Simulation summary

Within DFT (PBEsol), YTh2H6 in Immm is found to have a shear modulus μ of 29 GPa and a modulus of elasticity in tension of 79 GPa.
LiLuPt2Be8 in R3m was studied in r2SCAN meta-GGA, where its shear modulus μ equals 113 GPa and its modulus of elasticity in tension equals 268 GPa.
YBiTe in P4/nmm was studied in r2SCAN+rVV10, where its shear modulus μ equals 36 GPa and its modulus of elasticity in tension equals 91 GPa.
Within r2SCAN+rVV10, BaPtH3 in C2/c is found to have a shear modulus μ of 15 GPa and a modulus of elasticity in tension of 39 GPa.
Within r2SCAN meta-GGA, Cu3Cd in P63/mmc is found to have a shear modulus μ of 30 GPa and a modulus of elasticity in tension of 84 GPa.
Within r2SCAN meta-GGA, Zn4NiS5 in C2 is found to have a shear modulus μ of 30 GPa and a modulus of elasticity in tension of 79 GPa.
Within DFT (PBEsol), Sc4Si7 in P-6m2 is found to have a shear modulus μ of 60 GPa and a modulus of elasticity in tension of 151 GPa.
Mn2GaGe2N5 in C222 was studied in r2SCAN meta-GGA, where its shear modulus μ equals 85 GPa and its modulus of elasticity in tension equals 220 GPa.
Within r2SCAN+U, Pr2Cu2O5 in Pbam is found to have a shear modulus μ of 54 GPa and a modulus of elasticity in tension of 141 GPa.
Within DFT (PBEsol), HgPt2O6 in Pnnm is found to have a shear modulus μ of 55 GPa and a modulus of elasticity in tension of 150 GPa.
Within r2SCAN meta-GGA, Cu2MgO4 in I41/a is found to have a shear modulus μ of 71 GPa and a modulus of elasticity in tension of 183 GPa.
VTc2Si in P4/mmm was studied in DFT (PBEsol), where its shear modulus μ equals 108 GPa and its modulus of elasticity in tension equals 286 GPa.
Within r2SCAN meta-GGA, TiW2Os in F-43m is found to have a shear modulus μ of 147 GPa and a modulus of elasticity in tension of 376 GPa.
La2HPO2 in Cm was studied in r2SCAN+D4, where its shear modulus μ equals 46 GPa and its modulus of elasticity in tension equals 120 GPa.
Within r2SCAN meta-GGA, RaIn4Te7 in Pc is found to have a shear modulus μ of 9 GPa and a modulus of elasticity in tension of 23 GPa.
Co3RhSn3Ge3Te6 in R3 was studied in r2SCAN meta-GGA, where its shear modulus μ equals 59 GPa and its modulus of elasticity in tension equals 143 GPa.
Within r2SCAN meta-GGA, NaCaBi in F-43m is found to have a shear modulus μ of 17 GPa and a modulus of elasticity in tension of 42 GPa.
Within r2SCAN meta-GGA, ZnBeVBO6 in C2 is found to have a shear modulus μ of 62 GPa and a modulus of elasticity in tension of 157 GPa.
KMnHTe in P3m1 was studied in r2SCAN+rVV10, where its shear modulus μ equals 12 GPa and its modulus of elasticity in tension equals 30 GPa.
Ni9In6Ga2Sn in P6/mmm was studied in r2SCAN meta-GGA, where its shear modulus μ equals 57 GPa and its modulus of elasticity in tension equals 148 GPa.
Within r2SCAN+rVV10, La3YSb4Te4 in Cm is found to have a shear modulus μ of 35 GPa and a modulus of elasticity in tension of 87 GPa.
SnBi2Sb2 in P-3m1 was studied in r2SCAN meta-GGA, where its shear modulus μ equals 19 GPa and its modulus of elasticity in tension equals 47 GPa.
Within r2SCAN+U, ZnPt3O7 in Pmn21 is found to have a shear modulus μ of 76 GPa and a modulus of elasticity in tension of 205 GPa.
Within r2SCAN meta-GGA, Be6Si4CO12 in I-43m is found to have a shear modulus μ of 127 GPa and a modulus of elasticity in tension of 314 GPa.